| crystal | symmetry | system | method | remark | substitution energy [eV] |
|---|---|---|---|---|---|
| Fe5Co3B4 | Cm | zinc substitutional on iron (site 4 of 5), substituted fraction x = 1/15 | GGA-PBEsol | - | 1.1 |
| Eu2MgSi2O7 | P-421m | lanthanum substitutional on europium, substituted fraction x = 1/8 | HSE | - | 1.2 |
| ε-InSe | - | copper substitutional on indium (site 2 of 2), substituted fraction x = 1/16 | LDA | doubtful: it includes the strain energy of another functional's geometry | 1.4 |
| Sr2CuO3 | Immm | H substituting for O (next to 1 Cu), 1 in 15 | WC | doubtful: it includes the strain energy of another functional's geometry | 3.4 |
| Ca6Pd5 | C2/m | copper substitutional on palladium (site 1 of 3), substituted fraction x = 1/15 | SOGGA | - | 1.2 |
| monoclinic InVO4 | C2/m | copper substitutional on indium (site 1 of 2), substituted fraction x = 1/4 | WC | doubtful: it includes the strain energy of another functional's geometry | 4.2 |
| As2SSe2 | P-1 | silicon substitutional on arsenic (next to 3 Se), substituted fraction x = 1/12 | rev-vdW-DF2 | doubtful: it includes the strain energy of another functional's geometry | 0.0 |
| Ti2InN MAX phase | - | bromine substitutional on nitrogen, substituted fraction x = 1/8 | GGA-PBEsol | - | 5.8 |
| Ta2NbN3 | P63/mmc | lead substitutional on tantalum, substituted fraction x = 1/16 | SevenNet-l3i5 (machine-learned potential) | - | 5.2 |
| Hf3ZnO | Cmcm | indium substitutional on zinc, substituted fraction x = 1/6 | GGA-PBEsol | - | 0.4 |
| AgCrTiS4 | P2/m | cadmium substitutional on chromium, substituted fraction x = 1/4 | GGA-PBEsol | - | 2.0 |
| ScGe2 | Cmcm | As substituting for Ge (next to 2 Ge and 6 Sc), 1 in 36 | r2SCAN+SOC | doubtful: it includes the strain energy of another functional's geometry | -0.6 |
| Ca2MgPd4Sb3 | P-4m2 | strontium substitutional on calcium, substituted fraction x = 1/8 | PET-MAD-S 1.6 (machine-learned potential) | - | -0.2 |
| Ba2IrO4 | I4/mmm | fluorine substitutional on oxygen (next to 1 Ir), substituted fraction x = 1/20 | r²SCAN | - | -1.6 |
| chalcopyrite MgGeP2 | - | hafnium substitutional on magnesium, substituted fraction x = 1/8 | r²SCAN | - | 1.4 |
| NbMo3S6Se2 | Pm | antimony substitutional on selenium (next to 1 Mo and 2 Nb), substituted fraction x = 1/4 | r2SCAN+D3(BJ) | - | 1.9 |
| Cd7STe6 | R3m | gallium substitutional on cadmium (site 5 of 7), substituted fraction x = 1/21 | GGA-PBEsol | doubtful | 0.7 |
| Ba2P | Cmce | strontium substitutional on barium, substituted fraction x = 1/16 | HSE | doubtful: the cells may differ in a second way, such as a distortion that only some of them made, so their differences needn't come from the stated change | 0.1 |
| Cs4KCuO2Se | P4/mmm | bromine substitutional on selenium, substituted fraction x = 1/4 | LDA | doubtful: it includes the strain energy of another functional's geometry | -0.4 |
| Ta4CN3 | P-6m2 | arsenic substitutional on nitrogen (site 1 of 2), substituted fraction x = 1/12 | HSE | doubtful: it includes the strain energy of another functional's geometry | 4.9 |
| L21 TaCo2Al | - | indium substitutional on tantalum, substituted fraction x = 1/8 | r2SCAN+rVV10 | - | 1.6 |
| rhombohedral LaAlO3 | R-3c | hydrogen substitutional on oxygen, substituted fraction x = 1/24 | SCAN+rVV10 | doubtful: it includes the strain energy of another functional's geometry | 6.9 |
| Mg2Pd9In | P4/mmm | silver substitutional on indium, substituted fraction x = 1/4 | rMS-RPBEl | doubtful: it includes the strain energy of another functional's geometry | 1.7 |
| ordered In0.875Ga0.125Te | C2 | cadmium substitutional on indium (site 5 of 5), substituted fraction x = 1/14 | r²SCAN | - | 0.2 |
| Ca5NbN4F2 | Amm2 | antimony substitutional on niobium, substituted fraction x = 1/4 | r2SCAN+D3(BJ)-ATM | - | 4.2 |
| TaRh2Zn | I4/mmm | platinum substitutional on rhodium, substituted fraction x = 1/16 | LDA | doubtful: it includes the strain energy of another functional's geometry | -0.1 |
| MgSc2Zr | P4/mmm | hafnium substitutional on zirconium, substituted fraction x = 1/8 | OFR2 | doubtful: it includes the strain energy of another functional's geometry | 0.1 |
| HgCN2 | P21/c | arsenic substitutional on nitrogen (3-fold site), substituted fraction x = 1/16 | r2SCAN+rVV10 | doubtful: the cell isn't fully relaxed | 0.5 |
| L12 TiPt3 | Pm-3m | Sc substituting for Ti, 1 in 8 | r2SCAN-L | doubtful: it includes the strain energy of another functional's geometry | -1.2 |
| Ti10Ge3Si3 | P-62m | Ni substituting for Si, 1 in 6 | HSE | - | 2.1 |
| Sc3Zn2Ga | P-3m1 | zirconium substitutional on scandium (8-fold site), substituted fraction x = 1/18 | GGA-PBEsol | - | 0.2 |
| ordered NbAs0.5P0.5 | C2 | carbon substitutional on phosphorus (site 2 of 2), substituted fraction x = 1/9 | r²SCAN | - | 2.8 |